formula	symmetry	system	method	remark	result
Ta$_2$Al$_4$C$_5$	C2/m, monoclinic	neutral V$_{Al}$ (4-fold site), 33-atom cell, from the pure elements	PBEsol	-	ΔE$_f$ 4.6 eV
Ca$_3$Sr$_3$As$_4$P$_2$	P$\bar{6}$2m, hexagonal	-	PBEsol	-	Ca$_3$As$_2$P–Sr$_3$As$_2$P mixing energy (P$\bar{6}$2m endmembers as reference) 13.25 meV/atom
Co$_2$CdF$_6$	P$\bar{3}$1m, trigonal	-	TASK	-	highest spin moment of any atom 2.794 Bohr magnetons
Hg$_2$MgS$_3$	Cmc2$_1$, orthorhombic	(100)-oriented surface, 6.1 Å film	r²SCAN	-	valence band maximum below the vacuum level 6.3 eV
MgIn2SnO6	R3	neutral Mg-on-In antisite (site 2 of 2), 40-atom cell	DSH	-	calculated HOMO-LUMO energy gap ΔE$_{HL}$ 0.000 eV; total magnetic moment per cell 1 Bohr magnetons; highest spin moment of any atom 0.150 Bohr magnetons
NaCl-type SnTe	-	Nb$_{Sn}$, 1 in 16	HISS	-	total magnetic moment per cell 3 Bohr magnetons; highest spin moment of any atom 2.329 Bohr magnetons
GaMnGe	P4/nmm, tetragonal	Zr$_{Mn}$, 12.5% Zr	PBEsol	-	DOS within ~0.4 eV of E$_F$ 0.500 states/eV per atom; spin polarization ratio near the Fermi energy -2.41 %; total magnetic moment per cell 14.74 Bohr magnetons; highest spin moment of any atom 2.296 Bohr magnetons
MoSi2	Pnma	(001) surface, 16.7 Å film	HSE06	-	DOS within ~0.2 eV of E$_F$ 0.115 states/eV per atom
CuI$_2$O$_6$	P2$_1$, monoclinic	F$_{O}$ (site 3 of 6), 1 in 24	HISS	doubtful	calculated widest gap in the density of states around E$_F$ 0.888 eV
BaVSn2F8	P-1	-	r²SCAN	-	E$_{form}$ -3.0 eV atom⁻¹
Sc4AgZn5	P4/mmm	-	r2SCAN+SOC	-	DOS within ~0.2 eV of E$_F$ 0.612 states/eV per atom
NbTaTi$_2$C$_3$	R3m, rhombohedral	(11$\bar{2}$0)-oriented surface, 6.2 Å film	r²SCAN	-	DOS within ~0.2 eV of E$_F$ 0.574 states/eV per atom